Simulation summary

the sodium lithium aluminum fluoride NaLiAlF5 (No. 15) was studied in DFT (r2SCAN), where its ⟨V_Bader⟩(Na) equals 9.0 Å³, its ⟨V_Bader⟩(Li) equals 2.8 Å³, its ⟨V_Bader⟩(Al) equals 3.0 Å³ and its ⟨V_Bader⟩(F) equals 15.2 Å³.